anatase TiO2, yttrium–nitrogen defect pair (Y(Ti)–N(O)), defect charge -1, electron spin 1/2, point symmetry close to C_2v by PBEsol on HSE06 geometries (remark: this charge is never the stable one) → N↑ − N↓ summed over all N atoms 0.76 electrons, N↑ − N↓ summed over all O atoms 0.26 electrons, N↑ − N↓ summed over all Ti atoms -0.03 electrons, N↑ − N↓ summed over all Y atoms 0.01 electrons
β-Si3N4 (P63/m), Tc on Si's site, charge +1, spin 1, about Cs symmetry by PBEsol on HSE06 geometries → N↑ − N↓ summed over all N atoms 0.64 electrons, N↑ − N↓ summed over all Si atoms 0.12 electrons, N↑ − N↓ summed over all Tc atoms 1.24 electrons